| Formula | Symmetry | Theory | Formation energy [eV per atom] |
|---|---|---|---|
| Ga2Ca3SrSi6 | P3m1 | DFT (r2SCAN) | -0.4 |
| Hf2B3 | Cmcm | r2SCAN+rVV10 | -1.0 |
| Al3NbB8 | P6/mmm | DFT (r2SCAN) | -0.2 |
| Li8Sb | P-3m1 | DFT (r2SCAN) | -0.3 |